Computed values

Within r2SCAN+rVV10, a freestanding HfO2 membrane with (001) faces and 6 cation layers, derived from the polar oIII polymorph (Pca2_1) (polar axis c, with 1 × (3 O replaced by 2 N) on each face per 26 Å² cell, faces named by its polarization as cut) (remark: not checked against measurements; the film left that phase as it relaxed, and what it became depends on the search) is found to have a mean QTAIM charge of the cations in cation plane 1 from the surface at the positive end of the polarization of 2.46 e, a mean QTAIM charge of the cations in cation plane 2 from the surface at the positive end of the polarization of 2.56 e, a mean QTAIM charge of the cations in cation plane 3 from the surface at the positive end of the polarization of 2.66 e, a mean QTAIM charge of the cations in cation plane 4 from the surface at the positive end of the polarization of 2.65 e, a mean QTAIM charge of the cations in cation plane 5 from the surface at the positive end of the polarization of 2.53 e and a mean QTAIM charge of the cations in cation plane 6 from the surface at the positive end of the polarization of 2.43 e.
Si2H6* on Cl-precovered Rh(111), 4.0 Cl nm⁻² (simulation cell of 1.01 nm² in the surface plane) was studied in r2SCAN+rVV10//rev-vdW-DF2 (remark: the same calculation in rev-vdW-DF2 missed its lab check on clean surfaces; it may split as it lands; the slab's lower magnetic state isn't used), where its adsorption energy, with more negative values meaning stronger binding equals -0.80 eV.
Within HSE06 hybrid DFT, interstitial Ge in diamond-cubic Ge [Fd-3m] (at the measured lattice, charge +1, spin 1/2, about Cs symmetry, nucleus: Ge with 6 Ge at 2.47 to 2.88 Å, part of the defect, 2.49 Å from the atom with the most spin) (remark: this charge is never the stable one; the isotropic part lacks core polarization) is found to have a principal HFCC A(⁷³Ge), smallest in magnitude of -6.03 MHz, a ⁷³Ge principal hyperfine coupling constant of intermediate magnitude of 8.27 MHz and a ⁷³Ge A-tensor eigenvalue of largest magnitude of 9.50 MHz.
the aqueous cleavage of the Si-Si bond of Si(OH)F2-SiH3 (a cluster model of silicon) by F⁻ (3 further explicit waters, etchant at 1 mol/L, an alternative to the lowest path found, associative path) was studied in PBE0-D3(BJ)/SMD//B3LYP-D4 (remark: this method missed its lab check), where its Gibbs free energy barrier at 25 °C (largest rise from the reactants or any preceding minimum) equals 72.9 kJ/mol.
Within scalar-relativistic r2SCAN, the sulfur–iron neutral-atom pair in isolation (zero of energy at infinitely separated atoms, lowest electronic state obtained) (remark: not checked against measurements) is found to have a pair interaction energy at an interatomic distance of 1.1 Å of 34.64 eV, a pair interaction energy at an interatomic distance of 1.2 Å of 20.92 eV, a pair interaction energy at an interatomic distance of 1.3 Å of 11.91 eV, a pair interaction energy at an interatomic distance of 1.4 Å of 5.823 eV, a pair interaction energy at an interatomic distance of 1.5 Å of 1.726 eV and a pair interaction energy at an interatomic distance of 1.6 Å of -0.921 eV.
CCHCH(O)CHCCC* → CCHCH(O)CHCC* + C* on Ru(10-11) was studied in rev-vdW-DF2 (remark: not checked against measurements), where its reaction energy at infinite separation of the adsorbed species equals -0.81 eV.
Within rev-vdW-DF2//r2SCAN+rVV10, the reaction O(surface) + 2 HBr(g) → 2 Br(surface) + H2O(g) on rearranged bare (010) surface of β-Ga2O3 after bromine replaces 0.7 oxygen atoms per square nanometer in a ratio of 2 Br to one O (lateral cell area of 1.37 nm²) (remark: not checked against measurements; a rebuilt layer, which a real surface needn't reach) is found to have an average reaction energy from zero to this coverage of -2.94 eV.
adsorbed Mn2(CO)10 on alpha-cristobalite SiO2(101), 4.9 single SiOH/nm² (molecular adsorbate, areal density 0.61 nm⁻²) was studied in r2SCAN+rVV10, where its adsorption-induced deformation energy of the surface equals 0.08 eV, its adsorbate preparation energy equals 0.02 eV, its interaction energy of the strained adsorbate and surface in the distortion/interaction analysis equals -0.79 eV and its nonlocal correlation contribution to the adsorption energy (dispersion) equals -0.46 eV.
the reaction SiCl2I2* → SiClI2* + Cl* on Ni/Si-terminated NiSi(111) was studied in rev-vdW-DF2 (remark: this method missed its lab check; a lower path, on which other bonds change too, may exist; only an estimate, as no saddle converged), where its E_a from the adsorbed reactant equals 0.46 eV and its E_TS relative to the gas-phase reactant equals -0.22 eV.
Within r2SCAN meta-GGA, S substituting for Si at the coincidence interface of tetragonal MoSi2(110) with N-terminated TiN(111) (Γ = 1/0.71 atoms/nm², 4:9 interface supercell, twisted by 0.1°, TiN lattice strained 0.9% and 0.6%) (remark: not checked against measurements; an idealized interface, with no sites tried inside the TiN) is found to have an energy change on moving the solute from a substitutional site in bulk MoSi2 to the most stable segregation site of -1.77 eV.
Within ωB97X-D3(BJ), gaseous dmp (name: 3-dimethylaminopropyl radical) is found to have a lowest sum of Hirshfeld atomic charges over one CH2 group of -0.02 e, a maximum Hirshfeld partial charge among the CH2 groups of 0.05 e, a net atomic charge of nitrogen in the Hirshfeld scheme of -0.15 e, a partial charge per CH3 group (Hirshfeld) of 0.06 e, a lowest CH2 group spin population (Hirshfeld) of 0.01 and a maximum Hirshfeld spin on an individual CH2 fragment of 0.85.
splitting of Al(C2H5)Cl* into AlCl* + C2H5* on the mixed aluminum/scandium-terminated Al3Sc(111) surface was studied in RPBE//rev-vdW-DF2, where its E_a from the adsorbed reactant equals 1.25 eV.
The ligand transfer F* + SiCl4 → Cl* + SiFCl3, which hands Cl to a top Zn atom (originally bonded to 4 F and 1 O) on fluorinated wurtzite ZnO(10-10), with 11.9 F per nm² (1.34 nm² cell) was studied in transition-state theory on rev-vdW-DF2//r2SCAN+rVV10 (remark: r2SCAN+rVV10 missed its lab check on barriers; the surface is metastable, as it has a lower form), where its log10 of the rate of passing over the activation barrier in s⁻¹ per available site, gas reactant at 1 Torr, 150 °C equals -2.6, its log10 of the rate of passing over the activation barrier in s⁻¹ per available site, gas reactant at 1 Torr, 250 °C equals -1.9, its log10 of the rate of passing over the activation barrier in s⁻¹ per available site, gas reactant at 1 Torr, 350 °C equals -1.4, its log10 of the first-order rate constant in s⁻¹ for reaction of the adsorbed reactant at 150 °C equals 4.5, its log10 of the first-order rate constant in s⁻¹ for reaction of the adsorbed reactant at 250 °C equals 5.9 and its log10 of the first-order rate constant in s⁻¹ for reaction of the adsorbed reactant at 350 °C equals 6.8.
a threefold-coordinated N with a dangling bond (bonded to three Ga) near the HfO2/GaN(0001) interface (1.1 Å into the GaN from interface 2, the N face, (000-1), of GaN against HfO2, total charge 0, reaction: N• + H2 → N-H + H) was studied in HSE06 hybrid DFT (remark: one path at one site in one model; the released atom ends up bonded, not free; may include a change elsewhere in the stack; the start is hardly a minimum; not checked against measurements), where its forward activation energy equals 0.02 eV and its ΔE_rxn equals -1.36 eV.
One CH4 molecule in OSG network (SiCOH) of composition Si32C16O48H32 whose bridging units are 25% CH2 (guest stationary in the most stable position of one cell, its centre 2.5 Å from the nearest atom of the empty glass, nearest guest–host pair H–H at 2.32 Å) was studied in r2SCAN+rVV10 (remark: the glass is a bond-switching model), where its rigid-host harmonic ω_max of the guest equals 3150 cm⁻¹, its 2nd highest harmonic frequency of the guest (host atoms fixed) equals 3130 cm⁻¹, its 3rd highest harmonic vibrational wavenumber of the guest in the rigid glass equals 3120 cm⁻¹, its harmonic vibrational frequency of the guest's 4th highest mode with the glass atoms frozen equals 3010 cm⁻¹, its harmonic vibrational frequency of the guest's 5th highest mode with the glass atoms frozen equals 1540 cm⁻¹ and its harmonic vibrational frequency of the guest's 6th highest mode with the glass atoms frozen equals 1540 cm⁻¹.
Ta [Im-3m] (shear plane (112), shear direction [-1-11], constant isotropic confining pressure 4 GPa, all other stresses relaxed, stress and strain zeroed after pressurization) was studied in r2SCAN meta-GGA (remark: not checked against measurements; in r2SCAN an instability sets in before the peak), where its ideal shear strength (first maximum of the true stress) equals 6.62 GPa and its engineering shear strain at peak shear stress equals 19.3 %.
The reaction O-H* + HfCl4 → O-HfCl3* + HCl (first ligand exchange) on 4H-SiC(0001), with one OH on each top Si atom (0.98 nm² slab cell) was studied in ωB97M-V//r2SCAN+rVV10 (remark: r2SCAN+rVV10 missed its lab check on barriers; on the hexagonally stacked one of this polytype's two terraces), where its activation barrier from the adsorbed state equals 0.42 eV, its E_TS relative to separated reactants equals -0.86 eV, its ΔE‡_rev (adsorbed products) equals 0.72 eV and its overall kinetic barrier for reaction and desorption (largest cumulative climb between any state and a later one) equals 0.42 eV.
Within PBEsol + Landauer transport, Cl at the Σ13 (431)[-111] symmetric tilt grain boundary in bcc Mo (interstitial, 3.95 solute atoms per nm²) (remark: the same calculation in r2SCAN missed its lab check on pure metals' clean boundaries; may not be converged) is found to have an impurity-induced excess boundary resistance (resistance × area) of 0.281 fΩ m², an areal resistance of 1.05 fΩ m², a mean electron reflectivity of 56.3 % and a Landauer conductance per unit area of 0.5353 ×10¹⁵ S/m².
Within r2SCAN meta-GGA, polar o-Hf0.5Zr0.5O2 with 6.25% of the cations replaced by Ti ((111) thin film, -2% epitaxial strain, one Hf15Zr15Ti2O64 SQS supercell, lowest unconstrained path found for ferroelectric switching of 32 f.u.) (remark: not checked against measurements) is found to have a polarization switching barrier of 25.8 meV per formula unit.
The reaction CH3* + H* → CH4(g) (recombinative desorption) at two neighbouring atoms of a step's edge (Si-CH3 and Ge-H) on otherwise H-terminated Si(001)-(2×1) with nonrebonded SB steps (4.73 nm² slab cell) was studied in RPBE//r2SCAN+rVV10 (remark: r2SCAN+rVV10 missed its lab check on barriers; a spin crossing wasn't calculated; a state with two lone dangling bonds may have a lower, spin-polarized form; its electronic state is in doubt), where its ΔE‡_rev (adsorbed products) equals 1.35 eV.
Within HSE06 hybrid DFT, O-site vacancy in 5:1 Ga:Zn amorphous oxide (cation atomic ratio) (mean for 20 oxygen sites, each surrounded by 3 Ga) (remark: a learned potential made the glass; not checked against measurements; the RPA puts such levels lower in energy) is found to have a (2+/0) thermodynamic transition level below the conduction band edge of 0.45 eV and a (+2/0) charge transition level below the conduction band minimum, after any downhill hop in each charge state of 0.42 eV.
An In atom (with a share of the trapped electrons; neighbours O at 2.22, 2.32 and 2.52 Å; nearest metal Zn at 3.06 Å; 3.89 Å from the defect) at interstitial H (charge -1; as a hydroxyl; nearest metals Zn at 2.4 Å, Ga at 2.4 Å, Ga at 2.8 Å, Ga at 3.4 Å and Ga at 3.6 Å) in amorphous InGaZnO4 quenched at 270 K/ps was studied in r2SCAN meta-GGA (remark: a learned potential made the glass; metals trap two of the electrons, and in HSE06 such forms are almost never as stable as charge +1; includes a lasting rearrangement of the glass), where its gain ΔN_s in sphere-integrated s-state occupation, referenced to the same atom in the defect-free system equals 0.36.
Within PBE0-D3(BJ)//ωB97X-D3(BJ), gaseous SiMe(OSiH3) (name: methyl(siloxo)silicon) (remark: not checked against measurements) is found to have an IP_vert of 8.28 eV, an adiabatic ionisation energy of 7.75 eV, an electron affinity at the fixed neutral geometry of 0.27 eV, an electron affinity (adiabatic) of 0.50 eV and a VDE of the anion of 0.75 eV.
Within rev-vdW-DF2 on r2SCAN+rVV10 geometries, one CH4 molecule in amorphous phosphosilicate with a 1:8 phosphorus-to-silicon atom ratio (represented by Si32P4O74) (remark: not checked against measurements; the glass is a bond-switching model) is found to have a median lowest-site insertion energy E_ins (5 cells, free-gas reference, negative = bound) of -0.27 eV.
Sb substituting for Si at the coincidence interface of B20 CoSi(001) with Ta-terminated WC-type TaN(0001) (substitution at the most open Si site, coverage one solute per 1.54 nm², 8 and 21 surface cells matched, relative rotation 0°, TaN strained -0.5% and -1.5%) was studied in r2SCAN meta-GGA (remark: not checked against measurements; an idealized interface, with no sites tried inside the TaN; the host has moments that may be an artifact; the interface was relaxed in a higher electronic state), where its bulk-to-segregation-site energy difference for the solute, substitutional in bulk CoSi as reference (negative = exothermic segregation) equals -1.04 eV.
Within DFT (PBEsol), the band of the rock of SiH3 bonded to Si (mixed with the motion of the slab's own bonds; 2 modes per cell) at the reacting site after the step SiH4(g) → SiH3* + H* (at the two atoms of one dimer (bare Si and bare Si)) on clean Si0.25Ge0.75(001)-2×1 (lateral cell size 2.5 nm²) (remark: not checked against measurements; the product may have lower forms) is found to have an infrared intensity per cell for polarization perpendicular to the surface of 0.9 km/mol.
Within r2SCAN ΔSCF on HSE06 geometries, a Si atom (bonded to 1 N at 1.83 Å and 3 Si at 2.36 to 2.45 Å; bonded to the added N; 1.9 Å into the Si from the interface) at a Si dangling bond (backed by three Si, a model of the Pb1 centre) with N in place of the Si (charge 0; 1.2 Å into the Si from the interface) in a stack of SiO2 on Si(001) (remark: atoms' shifts narrowly missed their lab check; one small model of the interface; the frozen core made Si's shifts 12% too large in test molecules) is found to have a ΔE_B(Si 2p) referenced to the mean E_B inside the Si without the defect of 0.89 eV.
An O atom (bonded to 3 Ga; 2.86 Å from the defect) at an O vacancy holding two H (charge +2; as one H on metal and a hydroxyl; the missing O was bonded to 3 Ga; nearest metals Ga at 2.0 Å, Ga at 2.2 Å, Ga at 2.6 Å, Ga at 3.2 Å and Ga at 3.4 Å) in non-crystalline In-Ga oxide of metal composition In:Ga = 1:5 was studied in HSE06 on r2SCAN geometries (remark: such values missed their lab check; a learned potential made the glass), where its electric quadrupole coupling constant C_Q of the O-17 nucleus equals 4.34 MHz.
gaseous Zn(NHtBu)2 (name: bis(tert-butylamido)zinc) was studied in r2SCAN-D4//ωB97X-D3(BJ) (remark: not checked against measurements), where its IP_vert equals 7.26 eV and its adiabatic ionisation energy equals 7.01 eV.
a freestanding Hf0.5Zr0.5O2 membrane with (111) faces and 5 cation layers, derived from the polar oIII polymorph (Pca2_1) (adsorbed OH⁻/H⁺ pairs at 2 per 45 Å² (anion on the positive face, cation on the negative), alternately stacked Hf and Zr planes, polar direction parallel to c) was studied in PBEsol on r2SCAN+rVV10 geometries (remark: not checked against measurements), where its energy of the parent bulk crystal relative to the bulk monoclinic (P21/c) phase equals 55.2 meV per cation.
F_O in amorphous In-Ga-Zn-O (In:Ga:Zn = 2:1:1) was studied in HSE06 (relaxed in HSE06) (remark: a learned potential made the glass; not checked against measurements), where its standard deviation across sites of the reaction energy ΔE for V_O (q = 0) + ½F2 → filled vacancy (q = +1) at E_F = E_CBM equals 0.30 eV and its standard deviation across sites of the reaction energy ΔE for V_O (q = +2) + ½F2 → filled vacancy (q = +1) at E_F = E_CBM equals 0.42 eV.
The band of the antisymmetric N-H stretch of NH2 bonded to Si (one mode per cell) at the reacting site before the step N-MoF5* + N2H4 → N-MoF4(NHNH2)* + HF (earlier: MoF6 binds at N-H and loses F as HF; one surface proton had also moved) on NH2/NH-terminated β-Si3N4(0001) (6.0 NH2 nm⁻², 6.0 NH nm⁻²) (lateral cell size 1.5 nm²) was studied in rev-vdW-DF2, where its average bond length for the stretching mode equals 1.021 angstrom.